| Compound | Symmetry | Case | Method | Result |
|---|---|---|---|---|
| SiGe3O8 | C2 | +2% uniaxial strain along [100] | DFT (PBEsol) | hole effective mass (harmonic mean over directions) 2.838 m₀; E_strained − E_unstrained 0.644 meV/atom; stress along the uniaxial loading direction (positive for tension) 0.734 GPa |
| tetragonal ZrOS | - | biaxially strained by +1.5% in the (001) plane, cell otherwise fixed | r2SCAN meta-GGA | hole effective mass (harmonic mean over directions) 0.497 m₀ |
| ordered Ge₀.₂₅Si₀.₇₅O₂ | C2/m | (100) plane strained biaxially by -1% | DFT (PBEsol) | hole effective mass (harmonic mean over directions) 1.264 m₀; E_strained − E_unstrained 2.916 meV/atom; mean in-plane stress σ∥ (positive = tensile) -5.305 GPa |
| InScAlN₃ | P3m1 | at the lattice parameters of InGaAlN₃ | DFT (PBEsol) | hole effective mass (harmonic mean over directions) 0.628 m₀ |